(101) BaSr₃Ti₄O₁₂ surface [P4/mmm], terminated by a half-occupied layer of BaO over TiO₂ by r2SCAN => outer atoms move out from slab middle (O) -0.20 Å, outer atoms move out from slab middle (Ba) -0.02 Å
gallium orthotantalate (GaTaO₄) [C2/m], (001) facet, terminated by O over O and GaO by r2SCAN => outer atoms move out from slab middle (O) -0.07 Å